DFT results

[r2SCAN+rVV10 shifted to the HSE06 gap] TlAg2InCl6 [R3]: n(0) = 1.94, electronic contribution to the dielectric constant = 3.77, refractive index at 589 nm = 1.99, static electronic birefringence = 0.003, birefringence at a wavelength of 589 nm = 0.004, constringence = 25
[r2SCAN+rVV10 shifted to the HSE06 gap] CsAlP2Se2S5 [C2]: n(0) = 2.26, electronic contribution to the dielectric constant = 5.12, refractive index at 589 nm = 2.38, static electronic birefringence = 0.162, birefringence at a wavelength of 589 nm = 0.216, constringence = 13
[r2SCAN+rVV10 shifted to the HSE06 gap] layered double perovskite Cs4CdSb2Cl12: n(0) = 1.90, electronic contribution to the dielectric constant = 3.61, refractive index at 589 nm = 1.97, static electronic birefringence = 0.006, birefringence at a wavelength of 589 nm = 0.012, constringence = 16
[r2SCAN shifted to the HSE06 gap] NaLuPdO3 [C2/m]: n(0) = 2.26, electronic contribution to the dielectric constant = 5.10, refractive index at 589 nm = 2.40, static electronic birefringence = 0.405, birefringence at a wavelength of 589 nm = 0.570, E_onset (direct absorption, α = 1/μm) = 2.83 eV
[r2SCAN+rVV10 shifted to the HSE06 gap] PbSiSe3 [C2/m]: n(0) = 2.73, electronic contribution to the dielectric constant = 7.43, refractive index at 589 nm = 2.99, static electronic birefringence = 0.189, birefringence at a wavelength of 589 nm = 0.253, E_onset (direct absorption, α = 1/μm) = 2.90 eV
[r2SCAN shifted to the HSE06 gap] BaSrZr2O6 [P4/mmm]: n(0) = 2.00, electronic contribution to the dielectric constant = 4.01, refractive index at 589 nm = 2.04, static electronic birefringence = 0.000, birefringence at a wavelength of 589 nm = 0.000, constringence = 37
[r2SCAN shifted to the HSE06 gap] KLi2VO4 [I-42m]: n(0) = 1.82, electronic contribution to the dielectric constant = 3.31, refractive index at 589 nm = 1.86, static electronic birefringence = 0.029, birefringence at a wavelength of 589 nm = 0.031, constringence = 32
[r2SCAN shifted to the HSE06 gap] Li2Ga3SbO8 [R-3m]: n(0) = 1.81, electronic contribution to the dielectric constant = 3.29, refractive index at 589 nm = 1.84, static electronic birefringence = 0.028, birefringence at a wavelength of 589 nm = 0.030, constringence = 49
[r2SCAN shifted to the HSE06 gap] Fr3Y(AsO4)2 [P-3m1]: n(0) = 1.75, electronic contribution to the dielectric constant = 3.05, refractive index at 589 nm = 1.77, static electronic birefringence = 0.021, birefringence at a wavelength of 589 nm = 0.022, constringence = 53
[r2SCAN+rVV10 shifted to the HSE06 gap] K2MnS2 [Ibam]: n(0) = 1.96, electronic contribution to the dielectric constant = 3.85, refractive index at 589 nm = 2.04, static electronic birefringence = 0.116, birefringence at a wavelength of 589 nm = 0.142, constringence = 16
[r2SCAN shifted to the HSE06 gap] Na2CdSiS4 [I-4]: n(0) = 2.03, electronic contribution to the dielectric constant = 4.14, refractive index at 589 nm = 2.11, static electronic birefringence = 0.028, birefringence at a wavelength of 589 nm = 0.026, constringence = 20
[r2SCAN+rVV10 shifted to the HSE06 gap] C8H9ClN4O [P-1]: n(0) = 1.81, electronic contribution to the dielectric constant = 3.27, refractive index at 589 nm = 1.86, static electronic birefringence = 0.509, birefringence at a wavelength of 589 nm = 0.583, constringence = 21